DFT (r2SCAN) run on Zr4CN3 [P-3m1] finished: bulk modulus B = 242 GPa
DFT (r2SCAN) run on tetragonal UCoC2 [P4/nmm] finished: bulk modulus B = 231 GPa